TiO₂(001) (anatase, initially bare) after HBr adsorption to a surface coverage of 7.0 per square nanometer, removal of one surface atom as TiBr4(g), 1.28 nm² cell by HSE06//r2SCAN+rVV10 (remark: not checked against measurements; a rebuilt layer, which a real surface needn't reach; an upper bound; the starting surface has a lower form) → energy cost of removal at the easiest site found, with any ligands abstracted from the surface 1.26 eV
surface reaction Si₂H₆(ads) + Br(ads) → SiH₃SiH₂(ads) + HBr(ads) on Si-terminated HfSi(210) (lattice parameters b < c < a) by optB88-vdW//rev-vdW-DF2 (remark: not checked against measurements; an adsorbate has partly split) → reaction energy at infinite separation of the adsorbed species 1.36 eV
oxygen interstitial near the heterointerface of an amorphous Al₂O₃ film on amorphous InGa₃Zn₂O₈, 2.2 Å into the amorphous InGa3Zn2O8 from interface 1, bonded to 1 Al + 1 In + 1 Zn at charge +2, bonded to 2 Al + 1 Ga + 1 Zn at charge -2 by HSE06 hybrid DFT (remark: one site in one model; a metastable level; includes a wider rearrangement of the stack; the defect moves or rebonds away from this site; not converged with the cell's size; this method missed its lab check) → +1/0 CTL referenced to the VBM of amorphous InGa₃Zn₂O₈ 1.32 eV, thermodynamic transition level (+1/0), energy below the conduction band minimum of amorphous InGa₃Zn₂O₈ 1.54 eV, +1/0 CTL referenced to the VBM of amorphous Al₂O₃ 1.08 eV, thermodynamic transition level (+1/0), energy below the conduction band minimum of amorphous Al₂O₃ 4.36 eV
single Br atom inserted into amorphous Ti₃₅Si₂₂N₄₃, mean over cells, no tunneling by RPBE + harmonic transition-state theory on rescaled r2SCAN geometries and vibrations (remark: not checked against measurements; a site's energy may be too low, if the glass itself settled; a saddle's energy may be too low, if the glass itself settled; a most stable site has a host atom moved to another place, and a lower one may have been missed; leaves out a cell with no converged saddle; for H in metallic glasses such barriers are mostly above the measured ones; a learned potential made the glass; may be off by several orders of magnitude) → log10 of the diffusion coefficient in m²/s at 25 °C -87.2, log10 of the diffusion coefficient in m²/s at 100 °C -71.2, log10 of the diffusion coefficient in m²/s at 400 °C -42.8
otherwise Cl-terminated Si(001)-(2×1), reaction F* + H* → HF(g) (recombinative desorption) at the two atoms of one dimer (Si-F and Ge-H), 2.36 nm² cell by HSE06-D3(BJ)//r2SCAN+rVV10 (remark: r2SCAN+rVV10 missed its lab check on barriers) → reaction barrier 2.45 eV, activation barrier for the reverse reaction, starting from the adsorbed products 0.12 eV, overall barrier height including desorption, max(E_j − E_i) over all states i and later states j 2.65 eV
SiO₂(101) surface (α-cristobalite) bearing 4.9 OH/nm² as single silanols, reaction CoCp(CO)2 → Co(C5H5)(CO)* + CO (neutral ligand's displacement), 1.63 nm² cell by transition-state theory on RPBE//r2SCAN+rVV10 (remark: not checked against measurements; the products lie above the transition state) → log rate (base 10, s⁻¹ per free site) with the gas at 1 Torr as the initial state, at 100 °C -28.6, log rate (base 10, s⁻¹ per free site) with the gas at 1 Torr as the initial state, at 200 °C -22.4, log rate (base 10, s⁻¹ per free site) with the gas at 1 Torr as the initial state, at 300 °C -18.3, log rate (base 10, s⁻¹ per free site) with the gas at 1 Torr as the initial state, at 400 °C -15.4
gaseous Pt(CO)3(NMe3), name: tricarbonyl(trimethylamine)platinum by ωB97M-V without VV10//ωB97X-D3(BJ) → permanent dipole moment (PDM) 4.09 D
amorphous oxide of In and Ga in the atomic ratio 2:1, O atom (neighbours In at 2.08 Å (which has 5 O), In at 2.09 Å (5 O), In at 2.24 Å (6 O); 2.63 Å from the defect) at an O vacancy (charge +2; the missing O was bonded to 2 In and 1 Ga; nearest metals Ga at 2.1 Å, In at 2.3 Å, In at 2.4 Å, In at 3.4 Å and In at 3.6 Å), 1 eV broadening, energy scale calibrated to ZnO's measured peak by LAK with a full core hole on r2SCAN geometries (remark: such values missed their lab check; a learned potential made the glass) → onset energy of the oxygen K-edge NEXAFS spectrum at the 0.25 Mb level 530.92 eV, O K-edge absorption centroid position in the 528–548 eV window 537.98 eV, energy position of peak 1 of 4 in the O K-edge X-ray absorption near-edge structure 533.0 eV, position of the 2nd of 4 oxygen K-edge absorption peaks 538.0 eV, O K-edge XAS peak energy E_peak (3rd of 4) 543.6 eV, energy of the 4th of 4 peaks in the oxygen K-edge X-ray absorption spectrum 546.5 eV
a-InGaZnO (In:Ga:Zn = 4:1:1), O atom (bonded to 3 In; 2.78 Å from the defect) at an O vacancy holding one H (charge +1; as H on metal; the missing O was bonded to 4 In; nearest metals In at 2.1 Å, In at 2.3 Å, In at 2.5 Å, In at 2.6 Å and Ga at 3.3 Å) by r2SCAN meta-GGA (remark: not checked against measurements; a learned potential made the glass; without the cell's charged background, about 0.2 eV higher per unit of positive charge; with the core hole its sign may differ) → O 1s BE shift (initial state only) vs. mean O BE of the defect-free film -0.26 eV, initial-state O 1s core-level binding energy shift relative to the same atom in the defect-free structure 0.43 eV
the reaction Ru(acac)2(CO)2* → Ru(CH3C(O)CHC(CH2)O)(acac)(CO)2* + H* on Ru(10-15) precovered with 8.9 H per nm², 1.69 nm² cell, acac: acetylacetonate by RPBE//rev-vdW-DF2 (remark: it binds differently on the clean surface) → ΔE_TS relative to the clean surface (gas-phase reference for both) 1.59 eV
subsurface C_i at the Si-terminated C49-TiSi₂(021) surface, axes a < c < b, 1.2 C atoms/nm², most stable site up to 2.37 Å deep by rev-vdW-DF2 (remark: this method missed its lab check on pure metals; the real surface would probably be partly covered by its own adatoms) → energy of absorption of carbon with respect to gaseous CH₄ minus 2 H₂ (negative when exothermic) 2.16 eV, ΔE vs. C(ads) 0.87 eV
TiSi in Pnma, orthorhombic, interstitial Cr diffusion, axes b < c < a by r2SCAN meta-GGA → Q_B(Cr, TS) from Bader charge analysis -0.22 e, magnetic moment of Cr at the transition state 0.54 μ_B, relaxation volume at the saddle point 17.4 Å3, minimum Cr-Ti distance at the transition state 1.84 angstrom, minimum Cr-Si distance at the transition state 2.18 angstrom
cuprite Cu₂O, N-Zn pair (N_O–Zn_Cu), charge 0, atom: N with 3 Cu at 1.82 Å and 1 Zn at 1.83 Å, part of the defect by r2SCAN meta-GGA → QTAIM atomic charge of N in the ground state -1.22 e
alpha-quartz GeO₂, Ge-site Si (Si_Ge), charge 0, C2 symmetry, local vibrational mode: the 2nd highest of 10 by PBEsol at r2SCAN's lattice (remark: its lab check passed, but had no case like this; may lie within the host's longitudinal optical band) → harmonic vibrational frequency 988 1/cm
monoclinic HfO₂(1̄11), starting from the bare surface, with 2 Cl put in place of O at 0.8 per nm², recoil ejection of Hf from the surface, kick along the outward normal to the Hf atom, which has 5 Hf-O and 2 Hf-Cl bonds to the surface and lies 1.77 Å below the highest atom, 1.31 nm² cell at 0 K, one trajectory after a recoil of 25.53 eV, the departing fragment being the kicked atoms with any ligands that hung on them, less any that have broken away by r2SCAN molecular dynamics → total on-site magnetic moment of the departing fragment's atoms at 9.94 fs 0.00 μ_B, total on-site magnetic moment of the departing fragment's atoms at 21 fs 0.00 μ_B, total on-site magnetic moment of the departing fragment's atoms at 33.33 fs 0.00 μ_B, total on-site magnetic moment of the departing fragment's atoms at 44.9 fs 0.00 μ_B, total on-site magnetic moment of the departing fragment's atoms at 61.12 fs 0.00 μ_B, total on-site magnetic moment of the departing fragment's atoms at 80.46 fs 0.00 μ_B
zinc-blende BN, C-C pair (C_N–C_N), charge +1, spin 1/2, about C2v symmetry, nucleus: B with 3 N at 1.56 to 1.57 Å and 1 C at 1.57 Å, 1.57 Å from the atom with the most spin, mean of 4 alike by HSE06 hybrid DFT (remark: in a test radical the isotropic part was over 25% off the all-electron value) → ¹¹B isotropic HFCC -7.69 MHz, A_dip(¹¹B) (A∥ = A_iso + 2A_dip) 1.14 MHz